Computed values

(001) ordered Sn0.5Ge0.5 surface (Pmma), 18.5 Å film, hydrogen-capped
functional: rSCAN
remark: doubtful: it includes the strain energy of another functional's geometry
surface energy referenced to the bulk and molecular H2: 0.795 J/m²

MgYAl (P63/mmc), (10-10) surface, 13.1 Å film
functional: SOGGA
work function Φ: 3.52 eV

SbS (P-3m1), As substituting for Sb (site 2 of 3), 1 in 24
functional: HSE12
calculated electronic gap between occupied and empty levels: 0.000 eV

K2LiScCl6 (I4/m)
functional: MACE-MPA-0+D3(BJ) (machine-learned potential)
remark: without LO-TO splitting
highest phonon wavenumber at q = 0 (without LO–TO splitting): 304 cm^-1